Calculated properties

transition-state theory with Eckart tunneling on r2SCAN-D4//ωB97X-D3(BJ) predicts that the gas-phase oxidative addition Pt(CH3)2 + H2O → PtH(CH3)2(OH) (remark: the same calculation in ωB97M-V missed its lab check on rates; may be far slower at low pressure) has a log10 of the high-pressure-limit rate constant (cm³ molecule⁻¹ s⁻¹) at 100 °C of -20.1, a log10 of the high-pressure-limit rate constant (cm³ molecule⁻¹ s⁻¹) at 200 °C of -18.6, a log10 of the high-pressure-limit rate constant (cm³ molecule⁻¹ s⁻¹) at 300 °C of -17.5 and a log10 of the high-pressure-limit rate constant (cm³ molecule⁻¹ s⁻¹) at 400 °C of -16.8.
transition-state theory with Eckart tunneling on r2SCAN-D4//ωB97X-D3(BJ) gives the homogeneous gas reaction MoOF₄ + BH₃ → MoH(BH₂O)F₄ (addition route) (remark: not checked against measurements; may be far slower at low pressure) a log10 of the high-pressure-limit rate constant (cm³ molecule⁻¹ s⁻¹) at 100 °C of -15.7, a log10 of the high-pressure-limit rate constant (cm³ molecule⁻¹ s⁻¹) at 200 °C of -15.1, a log10 of the high-pressure-limit rate constant (cm³ molecule⁻¹ s⁻¹) at 300 °C of -14.7 and a log10 of the high-pressure-limit rate constant (cm³ molecule⁻¹ s⁻¹) at 400 °C of -14.4.
transition-state theory with Eckart tunneling on r2SCAN-D4//ωB97X-D3(BJ) predicts that the gas-phase oxidative addition of HI to Ni(CO)₃ to form NiHI(CO)₃ (remark: the same calculation in ωB97M-V missed its lab check on rates; one step's saddle wasn't found in DFT; may be far slower at low pressure) has a log10 of the high-pressure-limit rate constant (cm³ molecule⁻¹ s⁻¹) at 100 °C of -15.0, a log10 of the high-pressure-limit rate constant (cm³ molecule⁻¹ s⁻¹) at 200 °C of -14.6, a log10 of the high-pressure-limit rate constant (cm³ molecule⁻¹ s⁻¹) at 300 °C of -14.4 and a log10 of the high-pressure-limit rate constant (cm³ molecule⁻¹ s⁻¹) at 400 °C of -14.2.
transition-state theory with Eckart tunneling on r2SCAN-D4//ωB97X-D3(BJ) gives the gas-phase reaction MoOCl4 + C6H5OH → MoO(OC6H5)Cl3 + HCl (second reactant: a molecular model of a phenolic hydroxyl; surface modeled: an oxidised carbon mask, or a resist) (remark: not checked against measurements) a log10 of the high-pressure-limit rate constant (cm³ molecule⁻¹ s⁻¹) at 100 °C of -15.4, a log10 of the high-pressure-limit rate constant (cm³ molecule⁻¹ s⁻¹) at 200 °C of -15.4, a log10 of the high-pressure-limit rate constant (cm³ molecule⁻¹ s⁻¹) at 300 °C of -15.4 and a log10 of the high-pressure-limit rate constant (cm³ molecule⁻¹ s⁻¹) at 400 °C of -15.3.
transition-state theory with Eckart tunneling on PBE0-D3(BJ)//ωB97X-D3(BJ) gives the homogeneous gas-phase silylation step GeH₄ + Si₂H₆ → GeH₃SiH₃ + SiH₄ (remark: not checked against measurements) a log10 of the high-pressure-limit rate constant (cm³ molecule⁻¹ s⁻¹) at 100 °C of -51.2, a log10 of the high-pressure-limit rate constant (cm³ molecule⁻¹ s⁻¹) at 200 °C of -43.0, a log10 of the high-pressure-limit rate constant (cm³ molecule⁻¹ s⁻¹) at 300 °C of -37.5 and a log10 of the high-pressure-limit rate constant (cm³ molecule⁻¹ s⁻¹) at 400 °C of -33.7.
transition-state theory with Eckart tunneling on ωB97M-V//ωB97X-D3(BJ) gives the homogeneous gas-phase silylation step Ir(CH₂CHCH₂)(CO)₃ + SiH₄ → Ir(SiH₃)(CO)₃ + CH₃CHCH₂ (remark: not checked against measurements; part of the path wasn't followed, so the barrier may be higher; one step's saddle wasn't found in DFT) a log10 of the high-pressure-limit rate constant (cm³ molecule⁻¹ s⁻¹) at 100 °C of -21.0, a log10 of the high-pressure-limit rate constant (cm³ molecule⁻¹ s⁻¹) at 200 °C of -19.3, a log10 of the high-pressure-limit rate constant (cm³ molecule⁻¹ s⁻¹) at 300 °C of -18.1 and a log10 of the high-pressure-limit rate constant (cm³ molecule⁻¹ s⁻¹) at 400 °C of -17.3.
transition-state theory with Eckart tunneling on PW6B95-D3(BJ)//ωB97X-D3(BJ) gives the gas-phase reaction Si(CH3)2(N(CH3)2)2 + Si(CH3)(OSiH3)3 → Si(CH3)3(N(CH3)2) + Si(OSiH3)3(N(CH3)2) (second reactant: a molecular model of a methyl; surface modeled: a low-k organosilicate) (remark: not checked against measurements) a log10 of the high-pressure-limit rate constant (cm³ molecule⁻¹ s⁻¹) at 100 °C of -50.1, a log10 of the high-pressure-limit rate constant (cm³ molecule⁻¹ s⁻¹) at 200 °C of -43.4, a log10 of the high-pressure-limit rate constant (cm³ molecule⁻¹ s⁻¹) at 300 °C of -39.0 and a log10 of the high-pressure-limit rate constant (cm³ molecule⁻¹ s⁻¹) at 400 °C of -35.9.
transition-state theory with Eckart tunneling on CCSD(T)//ωB97X-D3(BJ) predicts that gas-phase ligand exchange between NbBr₅ and AlH₃ to form NbHBr₄ and AlH₂Br (remark: not checked against measurements; in ωB97M-V at 300 °C it's limited by collisions, so only an upper bound; overstated, as the saddle lies below the reactants; its basis overbinds saddles with such heavy atoms, so the barrier is probably too low) has a log10 of the high-pressure-limit rate constant (cm³ molecule⁻¹ s⁻¹) at 100 °C of -9.4, a log10 of the high-pressure-limit rate constant (cm³ molecule⁻¹ s⁻¹) at 200 °C of -9.3, a log10 of the high-pressure-limit rate constant (cm³ molecule⁻¹ s⁻¹) at 300 °C of -9.3 and a log10 of the high-pressure-limit rate constant (cm³ molecule⁻¹ s⁻¹) at 400 °C of -9.3.